Calculated properties

Calculations on the (11-20) surface of Li4Cu2AgAl (space group R-3m) (6.4 Å film) with DFT (PBEsol) yield a workfunction of 3.57 eV.

Calculations on the L21 AlAu2Mn(110) surface (4.4 Å slab) with DFT (PBEsol) yield a workfunction of 4.61 eV.

With PET-OMAD-S (machine-learned potential), we obtain for the Ca2N(11-20) surface (space group R-3m) (5.3 Å slab) a surface energy σ of 0.73 J m-2.

Calculations on the monoclinic Ga2O3(100) surface (11.9 Å slab) with RPBE (remark: doubtful: it includes the strain energy of another functional's geometry) yield a surface energy σ of 0.31 J m-2.